{"formula": "CaZn2O3", "sg": "I-4m2", "xc": "DFT-r2SCAN", "volume [Å³ per atom]": 13.5}